First-principles data

crystal & symmetry & system & method & remark & result & observed \\
\hline
HfTa2ZrSi4 & Pmm2 & -2% biaxial strain in the (001) plane & DFT (PBEsol) & - & density of states within about 0.2 eV of the Fermi energy 0.622 states/eV per atom & - \\
α-Li$_3$N & - & (0001) biaxial strain, ε = +1% & r2SCAN meta-GGA & - & lowest optical-branch frequency at the BZ center (negative for an imaginary mode) 46.04 cm-1; average electronic part of the relative permittivity 5.120; polarization-averaged long-wavelength refractive index 2.263 & unstrained Li3N (P6/mmm): refractive index = 2.12 (at 589 nm, only one index listed) \\
Ru$_3$Co$_2$ & #164 & - & DFT-LDA & - & density of states within about 0.2 eV of the Fermi energy 1.583 states/eV per atom; spin polarization around the Fermi energy -22.18 %; maximum site-projected spin moment 0.646 μ_B & - \\
GaAl$_3$B$_2$N$_6$ & #156 & - & TPSS & - & m$_h$* (harmonic average over directions) 0.757 m0 & - \\
ordered Rh$_2$Sb$_{0.5}$As$_{0.5}$ & #166 & - & DFT-LDA & doubtful: it includes the strain energy of another functional's geometry & ΔH$_f$ -0.33 eV atom⁻¹ & - \\
ordered In$_{0.5}$Ga$_{0.5}$Te & #123 & - & DFT (PBE) & - & unit-cell parameter a 4.320 Å; cell length c 6.157 Å; ρ 6.354 g/cm3; nearest-neighbor distance averaged over all atoms 3.055 Å & - \\
MnFeCo$_3$Ni$_3$ & #115 & - & r²SCAN+rVV10 & doubtful: it includes the strain energy of another functional's geometry & ΔH$_f$ -0.09 eV atom⁻¹ & - \\
Pt$_3$Ge$_2$ & #63 & +2.4% [010] uniaxial strain & DFT (PBE) & - & density of states within about 0.2 eV of the Fermi energy 0.394 states/eV per atom & - \\